Simulation summary

Na3Cu4O8 (sodium copper oxide) (P-1); r2SCAN; shear modulus: 33 GPa; modulus of elasticity in tension: 82 GPa
Cs2CaH4 (I4/mmm); r2SCAN+rVV10; shear modulus: 11 GPa; modulus of elasticity in tension: 26 GPa